{"compound": "MnGe2Te4", "space_group": "R-3m, #166", "method": "r²SCAN+rVV10", "ΔE_f [eV atom⁻¹]": -0.21}
{"compound": "Ba3Pt4Bi4(013) surface", "space_group": "Immm, #71", "method": "r2SCAN", "vacuum work function [eV]": 2.92}
{"compound": "SrLu2S4", "space_group": "Pnma", "method": "derived from HSE06, and from the study of doping limits (r²SCAN, against HSE06's band edges)", "width of the Fermi-level window between the doping limits [eV]": 2.93}
{"compound": "AgAuTe(110) surface", "space_group": "C2/m, #12", "method": "r2SCAN", "vacuum work function [eV]": 5.04}